[ωB97M-V without VV10//ωB97X-D3(BJ)] gaseous PO(OMe)2, name: dimethoxooxophosphorus: dipole moment μ = 1.40 D